Calculated properties

gaseous Te(NH2)(NEtMe), name: amido(ethylmethylamido)tellurium by binary-encounter-Bethe (BEB) theory on G0W0 levels//ωB97X-D3(BJ) (remark: not checked against measurements) => peak position of the electron-impact ionization cross section 68 eV
gaseous BrF4, name: bromine tetrafluoride by binary-encounter-Bethe (BEB) theory on G0W0 levels//ωB97X-D3(BJ) (remark: not checked against measurements) => peak position of the electron-impact ionization cross section 110 eV
gaseous AlH2(NHMe), name: dihydrido(methylamido)aluminium by binary-encounter-Bethe (BEB) theory on G0W0 levels//ωB97X-D3(BJ) (remark: not checked against measurements) => peak position of the electron-impact ionization cross section 66 eV
gaseous Sn(OtBu)3, name: tris(tert-butoxo)tin by binary-encounter-Bethe (BEB) theory on G0W0 levels//ωB97X-D3(BJ) (remark: not checked against measurements) => peak position of the electron-impact ionization cross section 74 eV
gaseous BPhCl2, name: dichloro(phenyl)borane by binary-encounter-Bethe (BEB) theory on G0W0 levels//ωB97X-D3(BJ) (remark: not checked against measurements) => peak position of the electron-impact ionization cross section 71 eV
gaseous SiH3(OSiMe3), name: (trimethylsiloxy)silane by binary-encounter-Bethe (BEB) theory on G0W0 levels//ωB97X-D3(BJ) (remark: not checked against measurements) => peak position of the electron-impact ionization cross section 72 eV
gaseous AlH2, name: aluminium dihydride by binary-encounter-Bethe (BEB) theory on G0W0 levels//ωB97X-D3(BJ) (remark: not checked against measurements) => peak position of the electron-impact ionization cross section 48 eV
gaseous ZnF2, name: zinc difluoride by binary-encounter-Bethe (BEB) theory on G0W0 levels//ωB97X-D3(BJ) (remark: not checked against measurements) => peak position of the electron-impact ionization cross section 126 eV